Calculated properties

HSE06 defect energies in mass action predicts that niobium-doped MoS2 with a dopant concentration of 10^19 cm⁻³, grown at 700 °C and anion share 0.7 has a log10 of the free hole concentration p in cm⁻³ of 17.91 and a supersaturation in energy terms of -0.573 eV. HSE06 defect energies in mass action gives 4H-SiC:Al ([Al] = 10^18.6 cm⁻³, growth temperature 1600 °C, anion share 1) a log10 of the free hole concentration p in cm⁻³ of 17.49, a log10 of the number of compensating elementary charges per cm³ of 13.32 and a supersaturation in energy terms of -0.610 eV. VASP (PBEsol with hybrid band edges) gives GaAs, doped with 10^18.82 cm⁻³ Zn, grown at 700 °C with anion share 0.4 a log10 of the free hole concentration p in cm⁻³ of 18.82, a log10 of the number of compensating elementary charges per cm³ of 14.49, a log10 of the solid solubility limit in atoms/cm³ of 19.54 and a supersaturation in energy terms of -0.283 eV. VASP (PBEsol) gives arsenic-doped ZnTe with a dopant concentration of 10^18.3 cm⁻³, grown at 700 °C and anion share 0 a log10 of the free hole concentration p in cm⁻³ of 18.15, a log10 of the number of compensating elementary charges per cm³ of 12.8 and a supersaturation in energy terms of -0.779 eV.